When Ti2RhIr (space group Cmmm) is calculated with r²SCAN, the electric field gradient V_zz at Ir is 5.76 ×10²¹ V/m², the EFG asymmetry (Ir) is 0.35, the magnitude of C_Q(Ir) is 114 MHz and the highest NQR transition frequency for Ir is 57.9 MHz.
When rhombohedral La2Pt6CuB (space group R-3m, rhombohedral) is calculated with r²SCAN, the electric field gradient V_zz at Pt is -29.1 ×10²¹ V/m² and the EFG asymmetry (Pt) is 0.38.
We ran r²SCAN on monoclinic Pb2IrF8 (space group C2/m, monoclinic) and found that its electric field gradient V_zz at Pb is 15.9 ×10²¹ V/m², its electric field gradient V_zz at Ir is -38.3 ×10²¹ V/m², its EFG asymmetry (Ir) is 0.62, its magnitude of C_Q(Ir) is 755 MHz and its highest NQR transition frequency for Ir is 401 MHz.
When tetragonal AuSn3Se2 (space group I4/mmm, tetragonal) is calculated with r²SCAN+rVV10, the electric field gradient V_zz at Au is -6.20 ×10²¹ V/m², the EFG asymmetry (Au) is 0.00, the magnitude of C_Q(Au) is 82.0 MHz and the highest NQR transition frequency for Au is 41.0 MHz.
When tetragonal LaIr4Si2 (space group P42/mnm, tetragonal) is calculated with r²SCAN, the electric field gradient V_zz at Ir is -12.4 ×10²¹ V/m² and the EFG asymmetry (Ir) is 0.23.
We ran r²SCAN+rVV10 on Rb6AuH3Cl2 (space group C2/m) and found that its electric field gradient V_zz at Au is 2.93 ×10²¹ V/m², its EFG asymmetry (Au) is 0.67, its magnitude of C_Q(Au) is 38.8 MHz and its highest NQR transition frequency for Au is 20.8 MHz.
We ran r²SCAN on orthorhombic MoRh5Pt2 (space group Pbam, orthorhombic) and found that its electric field gradient V_zz at Pt is -1.87 ×10²¹ V/m² and its EFG asymmetry (Pt) is 0.57.
When tetragonal PtAuZn2 (space group I4/mmm, tetragonal) is calculated with r²SCAN, the electric field gradient V_zz at Pt is 7.26 ×10²¹ V/m², the EFG asymmetry (Pt) is 0.00, the electric field gradient V_zz at Au is 17.1 ×10²¹ V/m², the EFG asymmetry (Au) is 0.00, the magnitude of C_Q(Au) is 226 MHz and the highest NQR transition frequency for Au is 113 MHz.